Compound & Symmetry & Method & Remark & Result \\
\hline
Ga3FeSc3Ge2 & P-62m, no. 189 & r²SCAN & With all its spins parallel, the crystal lies 54 meV per spin above this order in r2SCAN, which is far less than in the model. So its spins don't follow the model, and none of these values can be relied on & Curie Weiss temperature -701 K \\
WSrON2 & Pmc21, no. 26 & r2SCAN shifted to the HSE06 gap & - & refractive index at long wavelengths 2.90; electronic permittivity 8.40; refractive index at 589 nm 3.40; birefringence at long wavelengths 0.707; birefringence at 589 nm 1.345; onset of direct absorption at 1 per μm 2.18 eV \\
Ni12ZnB5 & Immm & r²SCAN & - & resistivity times mean free path along worst axis 25.9 ×10⁻¹⁶ Ω m² \\
NiSr & Cmcm, no. 63 & r²SCAN & - & formation energy 0.04 eV/atom \\
Ga4IrSc5 & P4/mmm, no. 123 & r²SCAN & - & unscreened plasma energy of free electrons 3.26 eV; least unscreened plasma energy over polarisations 2.54 eV; lowest plasmon 14.34 eV; plasmonic quality −ε1/ε2 at 633 nm 0.04; sunlight absorbed by an opaque piece 42 %; daylight through a 10 nm film 20 % \\
TiHfCSe & P63mc, no. 186 & r²SCAN & - & bulk modulus 167 GPa \\
W3ZrCs2O12 & C2, no. 5 & r²SCAN & - & volume 16.1 Å³/atom \\
NbKTeO6 & Ima2, no. 46 & r2SCAN shifted to the HSE06 gap & - & refractive index at long wavelengths 1.89; electronic permittivity 3.58; refractive index at 589 nm 1.94; birefringence at long wavelengths 0.083; birefringence at 589 nm 0.094; Abbe number 27 \\
FeCeH5 & Immm, no. 71 & r²SCAN & - & interband ε2 (0.5 eV) 0.56; interband ε2 (0.75 eV) 2.1; interband ε2 (1 eV) 2.1; interband ε2 (1.25 eV) 4.8; interband ε2 (1.5 eV) 6.5; interband ε2 (2 eV) 6.7 \\
BaSrAg2 & Amm2 & r²SCAN & - & mean Bader basin volume (Ba) 32.7 Å³; mean Bader basin volume (Sr) 24.9 Å³; mean Bader basin volume (Ag) 39.4 Å³ \\
Y6P3TeSe2 & C2/m, no. 12 & r²SCAN & - & elastic constant (C44) 81.4 GPa; elastic constant (C55) 48.2 GPa; elastic constant (C66) 41.3 GPa; elastic constant (C15) 19.6 GPa; elastic constant (C25) -9.6 GPa; elastic constant (C35) -7.4 GPa \\
ZrAgRbTe3 & P21/m, no. 11 & r2SCAN+rVV10 & - & mean Bader basin volume (Rb) 28.6 Å³; mean Bader basin volume (Ag) 21.4 Å³; mean Bader basin volume (Zr) 15.2 Å³; mean Bader basin volume (Te) 42.4 Å³ \\